crystal & space group & functional & result \\
\hline
Cu$_2$O(SO$_4$) & Pnnm & r2SCAN+U & average QTAIM charge of Cu 1.26 e; average QTAIM charge of S 4.07 e; average QTAIM charge of O -1.32 e \\
hexagonal TlNiF$_3$ & - & r2SCAN+U & average QTAIM charge of Tl 0.90 e; average QTAIM charge of Ni 1.48 e; average QTAIM charge of F -0.79 e \\
sodium lead chloride NaPb$_2$Cl$_5$ & Cmcm & r2SCAN+rVV10 & average QTAIM charge of Na 0.89 e; average QTAIM charge of Pb 1.34 e; average QTAIM charge of Cl -0.71 e \\
rubidium thorium molybdenum oxide Rb$_2$ThMo$_3$O$_{12}$ & C2/c & r2SCAN & average QTAIM charge of Rb 0.90 e; average QTAIM charge of Th 2.89 e; average QTAIM charge of Mo 2.72 e; average QTAIM charge of O -1.07 e \\